Computed values

## ZnNbO3F (space group #11)
r2SCAN+U results
volume: 12.2 Å3/atom

## Ca2HgCdSe4 (space group I-42m)
r2SCAN+rVV10 results
lattice thermal conductivity κa at room temperature from r2SCAN BTE calculations: 0.97 W/(m K)
b-axis lattice thermal conductivity at room temperature from the Boltzmann transport equation with r2SCAN: 0.97 W/(m K)
c-axis phonon thermal conductivity κph at room temperature (Boltzmann transport equation, r²SCAN meta-GGA): 0.50 W/(m K)
Λ50 at room temperature (phonon BTE, r2SCAN): 5.4 nm
isotopically pure average lattice thermal conductivity at room temperature (r2SCAN, BTE): 0.81 W/(m K)
four-phonon scattering fraction for heat-carrying modes at room temperature from the Boltzmann transport equation with r2SCAN: 29.0 %

## zinc phosphorus trisulfide (space group #12)
r2SCAN+rVV10 results
formation energy: -0.53 eV/atom

## ScZnAl (space group Immm)
DFT-r2SCAN results
remark: the magnetic order is undecided
highest magnetic moment on any atom: 0.09 μ_B
saturation magnetization: 0.03 T
modulus of the electron spin polarization P(EF): 10 %
ferromagnetic stabilization energy relative to the lowest competing magnetic order: 1 meV per magnetic atom

## LiTi3N2 (space group #194)
DFT-r2SCAN results
density: 3.85 g/cm3
decomposition energy ΔEd (compound minus competing phases): 167 meV atom⁻¹
cohesive energy Ec: 5.43 eV/atom
electronic DOS g(EF): 0.65 per eV per atom

## SrBi4Ti4O15 (space group Cmcm)
DFT-HSE06 results
computed lowest direct bandgap: 3.77 eV
computed SOC-corrected band gap: 3.44 eV
density: 7.51 g/cm3
decomposition energy ΔEd (compound minus competing phases): 31 meV atom⁻¹
measured: SrBi4Ti4O15 (orthorhombic, four-layer bismuth layer structure, Cmc21): density = 7.4456 g/cm³ (ceramic, X-ray density, X-ray diffraction)

## NaZn2AlS4 (space group #121)
DFT-r2SCAN results
formation energy: -1.16 eV/atom

## Ga3Te(11-26) slab (space group #166)
DFT-PBEsol results
surface formation energy: 0.40 J m⁻²

## Sm2InGe2 (space group #127)
r2SCAN+rVV10, for the best-conducting or the mean polarisation results
remark: above a zero of ε1 at 0.96 eV that is too damped to count
first plasmon energy Ep (best-conducting or mean polarisation): 14.45 eV

## Sc3PbC (space group #221)
the Boltzmann equation for a metal (r2SCAN, scaled by Ziman's formula, with PBEsol's spin-orbit correction) results
r2SCAN Ziman electron-phonon resistivity at 77 K, SOC-corrected where applicable: 2.45 μΩ-cm

## ordered W0.5Mo0.5 (space group #129)
phonons alone in r2SCAN, at 300 K results
electron λ_mfp (300 K, r2SCAN): 15.4 nm

## Ti4MoRe5(110) slab (space group #123)
DFT-r2SCAN results
surface formation energy: 3.10 J m⁻²

## half-Heusler ScPtSb, temperature: 300
DFT-r2SCAN results
κL along the highest-κ direction at room temperature (r2SCAN, BTE): 12.10 W/(m K)
isotopically pure average lattice thermal conductivity at room temperature (r2SCAN, BTE): 12.17 W/(m K)
four-phonon scattering fraction for heat-carrying modes at room temperature from the Boltzmann transport equation with r2SCAN: 4.4 %
Λ50 at room temperature (phonon BTE, r2SCAN): 83.2 nm
lattice thermal conductivity κa at room temperature from r2SCAN BTE calculations: 12.10 W/(m K)
b-axis lattice thermal conductivity at room temperature from the Boltzmann transport equation with r2SCAN: 12.10 W/(m K)

## Ba2Mg6Si3 (space group P-62m)
DFT-r2SCAN results
volume: 25.9 Å3/atom

## MnNi2As (space group #225)
DFT-r2SCAN results
highest magnetic moment on any atom: 3.76 μ_B
saturation magnetization: 1.05 T
modulus of the electron spin polarization P(EF): 19 %
ferromagnetic stabilization energy relative to the lowest competing magnetic order: 62 meV per magnetic atom

## ScFe3Si2 (space group P6/mmm)
DFT-r2SCAN results
total magnetic moment per atom: 0.00 μ_B/atom

## zinc cyanamide (space group #122)
PBE0 results
total magnetic moment per atom: 0.00 μ_B/atom

## ScCrMn (space group #38)
DFT-r2SCAN results
formation energy: -0.03 eV/atom

## BaAlGeF(101) slab (space group #129)
DFT-r2SCAN results
electron work function: 3.68 eV

## NaPrO2 (space group #141)
a thermal average over PBEsol's bands (fitted to HSE06's) results
m*_cond (electrons, HSE06 bands): 0.420 m₀

## LiCd2InS4 (space group Cm)
PBEsol, with HSE06's band energies results
acoustic-mode share of the resistance to electron transport, to the nearest 5 percent: 5 %
momentum relaxation time τm of electrons: 31 fs
μe (best axis, full e–ph matrix elements): 230 cm2/V·s
magnitude of the thermoelectric power α for electron doping of 10¹⁸ cm⁻³ within that model: 270 μV K⁻¹
electron density-of-states effective mass (HSE06): 0.24 m₀
product of the electron mobility and the 3/2 power of the relative DOS effective mass: 25 cm2/V·s

## LiSrIn4 (space group #63)
DFT-r2SCAN results
rms electron velocity at the Fermi level: 7.72 10⁵ m/s
plasma energy along the a direction: 5.37 eV
plasma energy along the b direction: 4.42 eV
c-axis plasma frequency: 3.57 eV

## BaFeO4 (space group I41/a), (112) surface
DFT-r2SCAN results
surface formation energy: 0.37 J m⁻²

## Cu2Se3(011) slab (space group #51)
DFT-r2SCAN results
electron work function: 5.29 eV

## Cu2ZnSiSe3S (space group Cm)
r2SCAN's bands fitted to HSE06's (with spin-orbit coupling) results
E_CBM − E_VBM of the bands used (HSE06+SOC): 1.75 eV

## Sc2GeTe4 (space group #12), temperature: 300, mass of: Ge, mass: 40.1
Boltzmann equation in r2SCAN+rVV10, with Ge's mass set to 40.1 results
wave-like tunneling fraction of the lattice thermal conductivity at room temperature from the Boltzmann transport equation in r2SCAN with the mass of one element altered: 11.45 %
4-phonon to total scattering rate ratio τ_4ph⁻¹/τ_tot⁻¹ for heat-carrying modes with one element's mass rescaled (phonon BTE, r2SCAN, 300 K): 11.2 %
phonon mean free path at 50% cumulative lattice thermal conductivity at room temperature (BTE, r2SCAN, one element's mass changed): 16.6 nm
κph,a (300 K, r2SCAN BTE, modified mass for one atomic species): 1.26 W/(m K)
b-axis lattice thermal conductivity at room temperature (BTE, r2SCAN) with the atomic mass of one element changed: 2.25 W/(m K)
κL along c at room temperature (r2SCAN BTE, mass of one atomic species changed): 1.43 W/(m K)

## BaBe2N2 (space group #140)
DD-r2SCANH with spin-orbit coupling results
computed Eg: 2.90 eV

## RuIn3 (space group #136)
DD-r2SCANH with spin-orbit coupling results
DD-r²SCANH direct–fundamental gap difference Eg,dir − Eg: 0.43 eV

## Ga2GeS (space group #122)
r2SCAN+rVV10 results
shear modulus of elasticity: 39 GPa
E: 97 GPa

## CaPtP(10-13) slab (space group #194)
r2SCAN+rVV10 results
surface formation energy: 1.26 J m⁻²

## Cr3AlB4 (space group Pmmm)
DFT-r2SCAN results
density: 5.38 g/cm3
decomposition energy ΔEd (compound minus competing phases): -4 meV atom⁻¹
cohesive energy Ec: 5.23 eV/atom
electronic DOS g(EF): 0.20 per eV per atom

## Ti3CAs (space group #63), spin-orbit: if heavy
DFT-r2SCAN results
ρ(300 K) for 8 nm × 8 nm wire (r2SCAN, SOC-corrected where applicable): 31.6 μΩ-cm